{"compound": "SnNbTiHf", "space_group": "P4mm, #99", "method": "r²SCAN+SOC", "calculated band-gap energy [eV]": 0.00}
{"compound": "Rb2AuH5", "space_group": "I4mm", "system": "+3.6% biaxial strain in the (001) plane", "method": "DFT-HSE06", "calculated band-gap energy [eV]": 2.63}
{"compound": "In₄Ag₄Ti₃Zr", "space_group": "P-43m, #215", "method": "DFT-HSE06", "calculated band-gap energy [eV]": 0.19}
{"compound": "Pd9Al2Cd", "space_group": "P-3m1", "method": "DFT-HSE06", "calculated band-gap energy [eV]": 0.00}
{"compound": "PdPt₄MgSb", "space_group": "P4/mmm, #123", "method": "DFT-HSE06", "calculated band-gap energy [eV]": 0.00}
{"compound": "ScKTe₂", "space_group": "R-3m, #166", "method": "DFT-HSE06", "calculated band-gap energy [eV]": 1.60}
{"compound": "NbLaSe₄", "space_group": "I4₁/a, #88", "method": "DFT-HSE06", "calculated band-gap energy [eV]": 1.50}
{"compound": "VCdCu₂S₂Se₂", "space_group": "Fmm2, #42", "method": "DFT-HSE06", "remark": "doubtful", "calculated band-gap energy [eV]": 0.63}